r2SCAN+rVV10 run on Si(100)-(2×1):F with one F on each dimer atom, etch step F(g) → F (on its neighbour Si), with the surface's Si-Si parted (the first reaction of F• near the C-Si back bond of (*Si)CF3; once the site has reacted with 2 F2; C in place of the reacting Si atom), 1.18 nm² cell finished: ZPVE correction to ΔE_rxn (product relative to separated reactants) = 0.06 eV
r2SCAN+rVV10 run on amorphous SiO2 with 4.1 OH per nm², etch step (*O)2Si(OH)2 + H2O(g) → (*O)Si(OH)3 + *OH (H2O breaking the Si-O back bond), at a site where one Si atom starts bonded to O at 1.60, O at 1.63, O at 1.64, O at 1.64 Å, 1.45 nm² cell (remark: one patch of a glass that a learned potential made; one site of one small amorphous model; the surface is metastable, as it has a lower form) finished: ZPVE correction to ΔE_rxn (product relative to separated reactants) = 0.08 eV
r2SCAN+rVV10 run on CuCl(110), ligand transfer Cl* + CH3COOH → CH3COO* + HCl, which hands CH3COO to a top Cu atom (originally bonded to 3 Cl), 1.60 nm² cell (remark: the ligand ends on another atom; the product has a lower form; the whole slab distorted, so it may not be the real surface) finished: change in zero-point energy from the separated reactants to the separated products = -0.14 eV
r2SCAN+rVV10 run on GaN(10-10) with each topmost Ga capped by one OH and each topmost N by one H, etch step *NH + HI(g) → I (on 1 Ga) + *NH-H (HI splitting its H-I bond), 0.99 nm² cell finished: ZPE correction to ΔE_rxn (product relative to separated reactants) = 0.16 eV
r2SCAN+rVV10 run on a-Si3N4 with 4.3 NH2/nm² and 4.3 NH/nm², etch step (*N)3SiF + HCl(g) → (*N)2SiClF + *NH (HCl breaking the Si-N back bond), at the Si that starts bonded to F at 1.61, N at 1.74, N at 1.74 and N at 1.75 Å, whose 1.74 Å bond breaks, 1.16 nm² cell (remark: its edge-sharing tetrahedra may be unusually reactive; one patch of a glass that a learned potential made; one site of one small amorphous model; the surface is metastable, as it has a lower form) finished: ZPE correction to ΔE_rxn (product relative to separated reactants) = 0.15 eV